HSE12 predicts that the BiAu₂Y₂ (100) surface (space group P4/mbm, tetragonal) (11.8 Å thick film) has a density of states within about 0.2 eV of the Fermi level of 0.506 states/eV per atom.
DFT-LDA predicts that the AgTiZr (101) surface (space group P4/nmm, tetragonal) (9.7 Å thick film) has a density of states within about 0.2 eV of the Fermi level of 1.320 states/eV per atom.
DFT-LDA gives Zr2MoGe6 (space group C222) a density of states within about 0.2 eV of the Fermi level of 0.290 states/eV per atom.
r2SCAN+SOC predicts that the Ga₃RhLa (100) surface (space group I4mm, tetragonal) (4.3 Å thick film) has a density of states within about 0.2 eV of the Fermi level of 0.961 states/eV per atom.
DFT (r2SCAN) predicts that the (100) surface of LaZnAl (space group Imm2) (9.2 Å film) has a density of states within about 0.2 eV of the Fermi level of 0.650 states/eV per atom.
r2SCAN+SOC gives BaY4In5 (space group P4/mmm) (remark: doubtful) a density of states within about 0.2 eV of the Fermi level of 0.520 states/eV per atom.
DFT (PBEsol) predicts that the (010) surface of HfTaNiSi2 (space group C2/m) (3.8 Å film) has a density of states within about 0.2 eV of the Fermi level of 0.594 states/eV per atom.
DFT (PBEsol) predicts that the PtCaSi (010) surface (space group Pnma, orthorhombic) (6.5 Å thick film) has a density of states within about 0.2 eV of the Fermi level of 0.475 states/eV per atom.
r2SCAN+SOC predicts that the TaZrC (110) surface (space group C2/m, monoclinic) (6.1 Å thick film) has a density of states within about 0.2 eV of the Fermi level of 0.855 states/eV per atom.
r2SCAN+rVV10 gives the CoRuLaB₂ (100) surface (space group I4̄m2, tetragonal) (7.5 Å thick film) a density of states within about 0.2 eV of the Fermi level of 0.488 states/eV per atom.
r2SCAN+SOC gives the InPd₂ (010) surface (space group Pnma, orthorhombic) (4.2 Å thick film) (remark: doubtful: the cells may differ in a second way, such as a distortion that only some of them made, so their differences needn't come from the stated change) a density of states within about 0.2 eV of the Fermi level of 0.454 states/eV per atom.
rVV10 predicts that a sheet of Mo3Re2S10 (space group Cm) (2 layers) has a density of states within about 0.2 eV of the Fermi level of 0.327 states/eV per atom.
DFT (PBEsol) predicts that the (100) surface of ZrTaSi (space group P4/nmm) (5.7 Å film) has a density of states within about 0.2 eV of the Fermi level of 1.128 states/eV per atom.
GAM gives the YSrO (110) surface (space group C2/m, monoclinic) (7.8 Å thick film) a density of states within about 0.2 eV of the Fermi level of 0.910 states/eV per atom.
DFT (PBEsol) gives the Ag₆La₅Sr (100) surface (space group Cmmm, orthorhombic) (8.0 Å thick film) a density of states within about 0.2 eV of the Fermi level of 1.042 states/eV per atom.
TASK gives the PtV₇ (100) surface (space group I4/mmm, tetragonal) (4.2 Å thick film) a density of states within about 0.2 eV of the Fermi level of 1.410 states/eV per atom.